Calculations on RbPd4Si4 (space group I4/m) with DFT-r2SCAN yield a width of the hyperbolic energy window of 0.00 eV, a chroma √(a*² + b*²) of 3, a lightness L* of 74, a red–green coordinate a* of 0.00, a b* (yellowness/blueness) of -3 and a minimum plasma frequency over polarization directions of 3.12 eV.